Simulation summary

## ordered Hf0.5Zr0.5O2 [Pc], (F_O + H_i) complex, on the O site with 1 Hf + 2 Zr neighbours at a mean 2.11 Å, net spin 0 μB at charge 0 and 1 μB at charge -1
DD-r²SCAN results
remark: one charge is never the lowest (negative U); from an extrapolated curve; such barriers missed their lab check, and real ones can be far lower
classical electron capture barrier at charge 0 from the configuration coordinate diagram: 0.00 eV
non-radiative electron-capture barrier by Marcus theory, starting from charge state 0: 0.00 eV

## quartz (O2Si) [P3_221], (S_O + Sn_Si) complex, net spin 0 μB at charge +2 and 1 μB at charge +1, in a metastable form at charge +2
HSE06 results
remark: it has rearranged away from the named sites; one charge is never the lowest (negative U); one vibration describes it poorly; such barriers missed their lab check, and real ones can be far lower
hole capture barrier E_b (classical, CCD, initial charge state q = +1): 1.30 eV

## antiferrodistortive O3SrTi, point defect Cr_Ti, net spin 1 μB at charge +1 and 2 μB at charge 0
HSE06 results
remark: the carrier changes its orbital on the way; depends on the cell's size; may include a distortion of the host itself; from an extrapolated curve; such barriers missed their lab check, and real ones can be far lower
hole capture barrier E_b (classical, CCD, initial charge state q = 0): 0.01 eV

## β-Si3N4 [P63/m], Al on Si's site next to C on Si's site, net spin 1 μB at charge 0 and 0 μB at charge -1, in a metastable form at charge 0
DD-r²SCAN results
remark: from an extrapolated curve; such barriers missed their lab check, and real ones can be far lower
hole capture barrier E_b (classical, CCD, initial charge state q = -1): 0.12 eV

## HfO2 [Pca2_1], point defect Mg_Hf, net spin 0 μB at charge 0 and 1 μB at charge -1
DD-r²SCAN results
remark: one charge is never the lowest (negative U); the carrier changes its orbital on the way; one vibration describes it poorly; from an extrapolated curve; such barriers missed their lab check, and real ones can be far lower
classical electron capture barrier at charge 0 from the configuration coordinate diagram: 0.01 eV
non-radiative electron-capture barrier by Marcus theory, starting from charge state 0: 0.11 eV
Marcus-theory energy barrier to hole capture, initial charge -1: 0.24 eV

## AsGa, point defect Ag_Ga, net spin 1 μB at charge -1 and 0 μB at charge -2
DD-r²SCAN results
remark: from an extrapolated curve; such barriers missed their lab check, and real ones can be far lower
hole capture barrier E_b (classical, CCD, initial charge state q = -2): 0.84 eV

## cubic O3Y2 [Ia-3], point defect Hf_Y, on the Y site with 6 O neighbours at a mean 2.28 Å, net spin 1 μB at charge 0 and 0 μB at charge -1, in a metastable form at charge 0
r2SCAN results
remark: such barriers missed their lab check, and real ones can be far lower
classical electron capture barrier at charge 0 from the configuration coordinate diagram: 0.23 eV

## alpha-Al2O3 [R-3c], interstitial W, net spin 1 μB at charge +1 and 0 μB at charge 0
DD-r²SCAN results
remark: such barriers missed their lab check, and real ones can be far lower
classical electron capture barrier at charge +1 from the configuration coordinate diagram: 0.55 eV
non-radiative electron-capture barrier by Marcus theory, starting from charge state +1: 0.52 eV

## m-O2Zr, point defect Mg_Zr, net spin 1 μB at charge -1 and 0 μB at charge -2
HSE06 results
remark: one charge is never the lowest (negative U); such barriers missed their lab check, and real ones can be far lower
classical electron capture barrier at charge -1 from the configuration coordinate diagram: 1.60 eV

## Si, (Ge_Si + F_i) complex, net spin 1 μB at charge 0 and 0 μB at charge -1, in a metastable form at charge -1
DD-r²SCAN results
remark: one charge is never the lowest (negative U); it has rearranged away from the named sites; the pair isn't bound at some charges; one charge would lose its carrier to a band; such barriers missed their lab check, and real ones can be far lower
classical electron capture barrier at charge 0 from the configuration coordinate diagram: 0.05 eV
non-radiative electron-capture barrier by Marcus theory, starting from charge state 0: 0.05 eV
Marcus-theory energy barrier to hole capture, initial charge -1: 2.01 eV

## GaInO4Zn [P2/m], (Li_Zn + N_O) complex, with its cations ordered, on the O site with 2 Ga + 2 Zn neighbours at a mean 2.03 Å, net spin 1 μB at charge -1 and 0 μB at charge -2
DD-r²SCAN results
remark: the pair isn't bound at some charges; such barriers missed their lab check, and real ones can be far lower
classical electron capture barrier at charge -1 from the configuration coordinate diagram: 0.18 eV
non-radiative electron-capture barrier by Marcus theory, starting from charge state -1: 0.18 eV
hole capture barrier E_b (classical, CCD, initial charge state q = -2): 1.22 eV
Marcus-theory energy barrier to hole capture, initial charge -2: 0.81 eV

## β-Ga2O3 [C2/m], point defect Mo_Ga, on the Ga site with 4 O neighbours at a mean 1.84 Å, net spin 0 μB at charge +3 and 1 μB at charge +2, in a metastable form at charge +2
DD-r²SCAN results
remark: the host also self-traps holes; such barriers missed their lab check, and real ones can be far lower
hole capture barrier E_b (classical, CCD, initial charge state q = +2): 0.21 eV
Marcus-theory energy barrier to hole capture, initial charge +2: 0.17 eV

## 4H-CSi, (C_Si + P_Si) complex, on the quasi-cubic site of Si and the quasi-cubic site of Si, net spin 1 μB at charge 0 and 0 μB at charge -1
r2SCAN results
remark: one charge is never the lowest (negative U); from an extrapolated curve; such barriers missed their lab check, and real ones can be far lower
hole capture barrier E_b (classical, CCD, initial charge state q = -1): 0.87 eV

## GaN, (Va_Ga + H_i) complex, net spin 1 μB at charge +1 and 2 μB at charge 0
DD-r²SCAN results
remark: the spin is unsure; may be a broken-symmetry spin state; the carrier's state changes on the way, so the curve is extrapolated; the carrier changes its orbital on the way; from an extrapolated curve; such barriers missed their lab check, and real ones can be far lower
classical electron capture barrier at charge +1 from the configuration coordinate diagram: 2.32 eV

## bixbyite In2O3 [Ia-3], (Mg_In + Va_O) complex, on the In site with 6 O neighbours at a mean 2.19 Å, net spin 1 μB at charge +2 and 0 μB at charge +1, in a metastable form at charge +1
HSE06 results
remark: the host also self-traps holes; such barriers missed their lab check, and real ones can be far lower
hole capture barrier E_b (classical, CCD, initial charge state q = +1): 0.17 eV

## zinc-blende SZn, point defect H_i, net spin 1 μB at charge 0 and 0 μB at charge -1
HSE06 results
remark: one charge is never the lowest (negative U); such barriers missed their lab check, and real ones can be far lower
classical electron capture barrier at charge 0 from the configuration coordinate diagram: 0.29 eV
non-radiative electron-capture barrier by Marcus theory, starting from charge state 0: 0.16 eV
Marcus-theory energy barrier to hole capture, initial charge -1: 0.15 eV